| formula | space group | system | theory | remark | result |
|---|---|---|---|---|---|
| CsTlAg$_2$Br$_4$ | I222 | - | r2SCAN meta-GGA | - | minimum optical phonon frequency ω$_{min}$ at the Γ point (imaginary modes negative) 23.47 cm^-1 |
| CoNi$_8$CuSn$_2$ | P3m1 | - | AM05 | doubtful: it includes the strain energy of another functional's geometry | heat of formation -0.03 eV/atom |
| Hf$_4$ZrSnN$_8$ | Amm2 | uniaxial strain ε = -1.2% along [010] | GGA-PBEsol | - | E(ε) − E(0) 2.996 meV per atom; uniaxial stress (+ tensile, − compressive) -6.614 GPa |
| RhBiSe | P213 | at 6 GPa | DFT-LDA | - | volume per atom 19.4 Å3/atom |